{"formula": "RuNbO4", "sg": "Cmmm", "xc": "r²SCAN, for the best-conducting or the mean polarisation", "remark": "above a zero of ε1 at 1.27 eV that is too damped to count", "first plasmon energy Ep (best-conducting or mean polarisation) [eV]": 8.59}
{"formula": "Cu2 O7 Sr4", "sg": "P21/c", "xc": "AMSET without the carriers' screening of phonons (r²SCAN's bands fitted to HSE06's, with spin-orbit coupling)", "Fröhlich scattering fraction for electrons in the impurity-free crystal at 300 K [%]": 97, "AMSET n-type PF_best/PF_worst at 300 K and the optimal doping for the best axis": 2.3, "maximum n-type power factor along the best axis at 300 K (AMSET) [μW/(cm K²)]": 3.1, "n-type electrical conductivity from AMSET at a carrier density of 10¹⁹ cm⁻³ and T = 300 K [S/cm]": 5, "electron drift mobility μ computed using AMSET at a carrier density of 10¹⁹ cm⁻³ and 300 K [cm²/(V s)]": 3}